| crystal | space group | case | functional | remark | top optical phonon [cm⁻¹] |
|---|---|---|---|---|---|
| NaHS | I4/m, #87 | - | PBEsol | without LO-TO splitting | 2302 |
| Sr6Ag3AlSn2 | C2 | +2% uniaxial strain along [001], other dimensions held | SevenNet-0 (machine-learned potential) | without LO-TO splitting | 213 |
| GaCuPdIr | F4̄3m, #216 | - | HSE06 | without LO-TO splitting | 216 |
| Ir6SiGe | I-42m | +2.25% uniaxial strain along [001] | r²SCAN | without LO-TO splitting | 387 |
| LuNaTe₂ | R3̄m, #166 | - | PET-OMAD-S+D3(BJ) (machine-learned potential) | without LO-TO splitting | 172 |
| Ag2CdGeSe2Te2 | Fmm2 | - | PET-MAD-S 1.6 (machine-learned potential) | without LO-TO splitting | 234 |
| AgPdZn₃ | C2/c, #15 | at 5 GPa | PBEsol | without LO-TO splitting | 232 |
| MgTe | R3m, #160 | - | r²SCAN | doubtful: two programs disagree under PBEsol; without LO-TO splitting | 272 |
| SnNi₄Zr | F4̄3m, #216 | - | BEEF-vdW | without LO-TO splitting | 333 |
| In₂Pb₂O₅ | P4/mmm, #123 | - | PBEsol | without LO-TO splitting | 696 |
| TaZrScO₆ | P4₂nm, #102 | +2.4% biaxial strain in the (001) plane, other dimensions held | MACE-MPA-0+D3(BJ) (machine-learned potential) | without LO-TO splitting | 762 |
| SnCdF₆ | Fm3̄m, #225 | - | PBEsol+D3(BJ)-ATM | without LO-TO splitting | 623 |
| CrTi₂ | Cmcm, #63 | - | HSE06 | without LO-TO splitting | 325 |
| Nb₂W₅Ta | I4/mmm, #139 | - | PBEsol | without LO-TO splitting | 265 |
| AuAgCs₂Te₂ | P6̄m2, #187 | -0.5% uniaxial strain along [0001] | r²SCAN | without LO-TO splitting | 134 |
| In₃Ru₂Ti₃ | P6̄2m, #189 | - | PBEsol | without LO-TO splitting | 237 |